hybrid DFT (HSE06) run on Ta7NbC8 (P2/m), neutral C vacancy (site 3 of 4), 32-atom cell finished: electronic density of states near the Fermi level (within about 0.4 eV) = 0.275 states/eV per atom
r2SCAN-L run on luzonite Cu3AsS4, Ge-on-Cu substitution (site 1 of 2), 1 out of 12 finished: electronic density of states near the Fermi level (within about 0.4 eV) = 0.331 states/eV per atom